Simulation summary

[vdW-DF3-opt2] CsCl-type CsI in Pm-3m: elastic tensor component C33 = 26.5 GPa, elastic tensor component C44 = 9.0 GPa, elastic tensor component C66 = 9.0 GPa [experimental value: C44 6.3 GPa (293 K)]
[optB86b-vdW] Heusler Ru2HfSn in Fm-3m: E_form = -0.6 eV atom⁻¹